Computed values

Sr2Pd6GeSb (space group C2/m) by r2SCAN → N(EF) with SOC 0.42 per eV per atom
La7Pt16 (space group I-42m) by r2SCAN → N(EF) with SOC 0.60 per eV per atom, E_coh (SOC) 5.87 eV atom⁻¹
Ni3Au4 (space group I4/mmm) by r2SCAN → N(EF) with SOC 0.69 per eV per atom
BiGaO4 (space group Cmmm) by r2SCAN → N(EF) with SOC 0.008 per eV per atom
Ti14TaNb (space group Amm2) by r2SCAN → N(EF) with SOC 0.95 per eV per atom, E_coh (SOC) 4.87 eV atom⁻¹
CaLaPtAu (space group F-43m) by r2SCAN → N(EF) with SOC 0.52 per eV per atom
SrAu2Zn2 (space group I4/mmm) by r2SCAN → N(EF) with SOC 0.39 per eV per atom
HfNiP (space group P-6m2) by r2SCAN → N(EF) with SOC 0.55 per eV per atom, E_coh (SOC) 5.81 eV atom⁻¹
Au5Zn2Ga2 (space group C2/m) by r2SCAN → N(EF) with SOC 0.29 per eV per atom
NbMn4Ir (space group F-43m) by r2SCAN → N(EF) with SOC 0.59 per eV per atom, E_coh (SOC) 4.37 eV atom⁻¹
La4Ni2Au5 (space group P2/m) by r2SCAN → N(EF) with SOC 0.73 per eV per atom
Zr2Ni5Ir (space group Pbam) by r2SCAN → N(EF) with SOC 0.50 per eV per atom, E_coh (SOC) 5.53 eV atom⁻¹
Y2Ga3Sn (space group Pmm2) by r2SCAN → N(EF) with SOC 0.30 per eV per atom
Ca2AuGe2 (space group C2/m) by r2SCAN → N(EF) with SOC 0.29 per eV per atom
Ta2Sb5S12 (space group C2/m) by r²SCAN+rVV10 → N(EF) with SOC 0.18 per eV per atom
Ni6Sn2Si (space group P-62m) by r2SCAN → N(EF) with SOC 0.26 per eV per atom
HfTiAg (space group P4/nmm) by r2SCAN → N(EF) with SOC 0.53 per eV per atom
Ac2H5 (space group I41/amd) by r2SCAN → N(EF) with SOC 0.13 per eV per atom
MgPtAgIn (space group F-43m) by r2SCAN → N(EF) with SOC 0.28 per eV per atom
Ca2Au3 (space group Immm) by r2SCAN → N(EF) with SOC 0.38 per eV per atom
Zr3AuP (space group Cmcm) by r2SCAN → N(EF) with SOC 0.81 per eV per atom
Li2CuNpS4 (space group P2/m) by r2SCAN → N(EF) with SOC 0.18 per eV per atom
La5Sn13 (space group Immm) by r2SCAN → N(EF) with SOC 0.38 per eV per atom
SrAlSn2 (space group P21/m) by r2SCAN → N(EF) with SOC 0.21 per eV per atom
Fe4Pt5Zn (space group P4/mmm) by r2SCAN → N(EF) with SOC 0.54 per eV per atom, E_coh (SOC) 4.94 eV atom⁻¹
Hf2PtCu (space group P21/m) by r2SCAN → N(EF) with SOC 0.57 per eV per atom, E_coh (SOC) 5.98 eV atom⁻¹
NiPt8Au2 (space group C2/m) by r2SCAN → N(EF) with SOC 1.00 per eV per atom
BaPt2Si2 (space group C2/c) by r2SCAN → N(EF) with SOC 0.29 per eV per atom
BaAu2Ga3 (space group P6/mmm) by r2SCAN → N(EF) with SOC 0.37 per eV per atom
WNiIr (space group Imm2) by r2SCAN → N(EF) with SOC 0.65 per eV per atom, E_coh (SOC) 6.38 eV atom⁻¹
AuGe13Si17P (space group Pm) by r2SCAN → N(EF) with SOC 0.08 per eV per atom
Hf2CoNi (space group P4/mmm) by r2SCAN → N(EF) with SOC 0.68 per eV per atom, E_coh (SOC) 5.70 eV atom⁻¹